First-principles data

Q: What does DFT (r2SCAN) give for Mg5In (Cmmm)?
A: The interband ε2 (3 eV) is 4.0 and the interband ε2 (5 eV) is 0.77.

Task: estimate the DFT (r2SCAN) result for HfIr6Zr (P4/mmm, tetragonal).
Answer: interband ε2 (0.5 eV) 49, interband ε2 (0.75 eV) 33, interband ε2 (1 eV) 31, interband ε2 (1.25 eV) 43, interband ε2 (1.5 eV) 24 and interband ε2 (2 eV) 21

Task: estimate the r2SCAN+rVV10 result for ScI2 (P63mc).
Answer: interband ε2 (3 eV) 0.27 and interband ε2 (5 eV) 5.2

Q: What does DFT (r2SCAN) give for Pd4Pt4Ga (I4/mmm)?
A: The interband ε2 (3 eV) is 11 and the interband ε2 (5 eV) is 4.9.

Task: estimate the DFT (r2SCAN) result for Au8Y (I4/mmm, tetragonal).
Answer: interband ε2 (3 eV) 7.1 and interband ε2 (5 eV) 6.9

Task: estimate the DFT (r2SCAN) result for Ca4IrAu (C2/c).
Answer: interband ε2 (3 eV) 5.5 and interband ε2 (5 eV) 4.6

Q: What does DFT (r2SCAN) give for BaSi2 (P6/mmm, hexagonal)?
A: The interband ε2 (0.5 eV) is 25, the interband ε2 (0.75 eV) is 35, the interband ε2 (1 eV) is 35, the interband ε2 (1.25 eV) is 12, the interband ε2 (1.5 eV) is 8.0 and the interband ε2 (2 eV) is 4.2.

Task: estimate the DFT (r2SCAN) result for Ga2Mn (P4/mmm, tetragonal).
Answer: interband ε2 (3 eV) 18 and interband ε2 (5 eV) 12

Q: What does DFT (r2SCAN) give for CaPd4Al6 (P-6m2)?
A: The interband ε2 (0.5 eV) is 97, the interband ε2 (0.75 eV) is 77, the interband ε2 (1 eV) is 53, the interband ε2 (1.25 eV) is 35, the interband ε2 (1.5 eV) is 19 and the interband ε2 (2 eV) is 11.

Q: What does r2SCAN+U give for CrF4In2 (I4/mmm, tetragonal)?
A: The interband ε2 (3 eV) is 0.37 and the interband ε2 (5 eV) is 3.0.

Q: What does DFT (r2SCAN) give for Al2GaZr2 (Fdd2, orthorhombic)?
A: The interband ε2 (3 eV) is 16 and the interband ε2 (5 eV) is 12.

Task: estimate the DFT (r2SCAN) result for NbRh5Si (P4/mmm, tetragonal).
Answer: interband ε2 (0.5 eV) 71, interband ε2 (0.75 eV) 43, interband ε2 (1 eV) 36, interband ε2 (1.25 eV) 30, interband ε2 (1.5 eV) 26 and interband ε2 (2 eV) 25

Q: What does DFT (r2SCAN) give for B12KNp (Fm-3m, cubic)?
A: The interband ε2 (3 eV) is 7.7 and the interband ε2 (5 eV) is 8.1.

Task: estimate the DFT (r2SCAN) result for GaMgPd5 (P4/mmm, tetragonal).
Answer: interband ε2 (0.5 eV) 47, interband ε2 (0.75 eV) 32, interband ε2 (1 eV) 23, interband ε2 (1.25 eV) 22, interband ε2 (1.5 eV) 22 and interband ε2 (2 eV) 19

Task: estimate the DFT (r2SCAN) result for CuInNiRh (F-43m, cubic).
Answer: interband ε2 (0.5 eV) 23, interband ε2 (0.75 eV) 34, interband ε2 (1 eV) 33, interband ε2 (1.25 eV) 32, interband ε2 (1.5 eV) 25 and interband ε2 (2 eV) 18

Task: estimate the DFT (r2SCAN) result for LaNi6Si4 (P-6m2, hexagonal).
Answer: interband ε2 (0.5 eV) 74, interband ε2 (0.75 eV) 48, interband ε2 (1 eV) 23, interband ε2 (1.25 eV) 19, interband ε2 (1.5 eV) 17 and interband ε2 (2 eV) 18

Q: What does DFT (r2SCAN) give for BMoW2 (Cmcm, orthorhombic)?
A: The interband ε2 (0.5 eV) is 77, the interband ε2 (0.75 eV) is 56, the interband ε2 (1 eV) is 43, the interband ε2 (1.25 eV) is 36, the interband ε2 (1.5 eV) is 34 and the interband ε2 (2 eV) is 29.

Task: estimate the DFT (r2SCAN) result for STi (Pnma, orthorhombic).
Answer: interband ε2 (0.5 eV) 52, interband ε2 (0.75 eV) 45, interband ε2 (1 eV) 39, interband ε2 (1.25 eV) 25, interband ε2 (1.5 eV) 20 and interband ε2 (2 eV) 16

Task: estimate the DFT (r2SCAN) result for YAg6Zn6 (Immm).
Answer: interband ε2 (3 eV) 7.6 and interband ε2 (5 eV) 5.6

Task: estimate the DFT (r2SCAN) result for C15 Mg2Pr.
Answer: interband ε2 (3 eV) 11 and interband ε2 (5 eV) 4.5

Task: estimate the DFT (r2SCAN) result for NOTi3 (R3c, rhombohedral).
Answer: interband ε2 (0.5 eV) 24, interband ε2 (0.75 eV) 33, interband ε2 (1 eV) 41, interband ε2 (1.25 eV) 34, interband ε2 (1.5 eV) 26 and interband ε2 (2 eV) 18

Task: estimate the DFT (r2SCAN) result for NbRh2Zr6 (C2/m, monoclinic).
Answer: interband ε2 (3 eV) 16 and interband ε2 (5 eV) 11

Q: What does DFT (r2SCAN) give for Ni5SeZn (P4/mmm, tetragonal)?
A: The interband ε2 (0.5 eV) is 78, the interband ε2 (0.75 eV) is 103, the interband ε2 (1 eV) is 91, the interband ε2 (1.25 eV) is 59, the interband ε2 (1.5 eV) is 35 and the interband ε2 (2 eV) is 20.

Task: estimate the DFT (r2SCAN) result for BNbSnTi (P-6m2, hexagonal).
Answer: interband ε2 (3 eV) 19 and interband ε2 (5 eV) 14